| Crystal | Space group | System | Method | Result |
|---|---|---|---|---|
| GaS | P-6m2 | +1.5% biaxial strain in the (0001) plane | r²SCAN+D3(BJ) | energy relative to the unstrained cell 4.312 meV/atom; mean in-plane stress, positive in tension 2.144 GPa |
| zinc-blende ZnS | F-43m | -0.5% biaxial strain in the (111) plane | GGA-PBEsol | energy relative to the unstrained cell 0.532 meV/atom; mean in-plane stress, positive in tension -0.811 GPa |
| As2 Ga3 P1 | Imm2 | -2.25% uniaxial strain along [001] | PW91 | energy relative to the unstrained cell 2.854 meV/atom; uniaxial stress, positive in tension -1.723 GPa |
| Al1 Ga1 In2 O6 | Cm | +2% biaxial strain in the (001) plane | GGA-PBEsol | energy relative to the unstrained cell 5.929 meV/atom; mean in-plane stress, positive in tension 4.177 GPa |
| Al1 Ga1 O3 | R3c | +0.5% biaxial strain in the (0001) plane | PET-MAD-S 1.6 (machine-learned potential) | energy relative to the unstrained cell 0.778 meV/atom; mean in-plane stress, positive in tension 2.685 GPa |
| InAlO3 | C2/m | +1.5% uniaxial strain along [001] | GGA-PBEsol | energy relative to the unstrained cell 1.634 meV/atom; uniaxial stress, positive in tension 3.143 GPa |
| InAsO4 | P3121 | +0.8% biaxial strain in the (0001) plane | GGA-PBEsol | energy relative to the unstrained cell -0.150 meV/atom; mean in-plane stress, positive in tension 0.279 GPa |
| θ-Al2O3 | - | -0.8% uniaxial strain along [010] | PET-OMat-S (machine-learned potential) | energy relative to the unstrained cell 0.702 meV/atom; uniaxial stress, positive in tension -2.882 GPa |